DFT results

r2SCAN gives B at the Σ9 (221)[1-10] symmetric tilt grain boundary in bcc W (one solute atom per 0.90 nm²) (remark: not checked against measurements) a segregation energy to the free surface from an interstitial site in bulk tungsten, solute left where cleavage leaves it (negative if bound) of -1.44 eV.